Calculated properties

We ran LDA on r2SCAN+rVV10 geometries on a free-standing (101) film of 5 cation layers cut from tetragonal (P42/nmc) HfO2 (indexed on a 3.6 × 3.6 × 5.2 Å cell, with 2 H2O taken up on each face per 45 Å² cell) (remark: the same calculation in r2SCAN+rVV10 missed its lab check; the bare film is only metastable; it may have no barrier to the lower form; only metastable) and found that its reaction energy per H2O taken up by the bare film (negative if exothermic) is -1.881 eV. We ran r2SCAN+rVV10 on a free-standing (100) slab of polar orthorhombic (Pca21) Hf0.5Zr0.5O2 with 6 cation layers (2 HCl adsorbed for every 26 Å² of each face, alternately stacked Hf and Zr planes, polar direction parallel to c) (remark: not checked against measurements; the bare film is only metastable) and found that its reaction energy per HCl taken up by the bare film (negative if exothermic) is -1.522 eV. We ran LDA on r2SCAN+rVV10 geometries on a free-standing (101) film of 8 cation layers cut from polar orthorhombic (Pca21) ZrO2 (polar axis c, with 4 H2O taken up on each face and 1 × (H⁺ taken off on the positive face and H⁺ added on the negative face) per 37 Å² cell) (remark: not checked against measurements; the bare film is only metastable) and found that its ΔE per cell for H2O uptake by the bare film (ΔE < 0 is favorable) is -14.199 eV.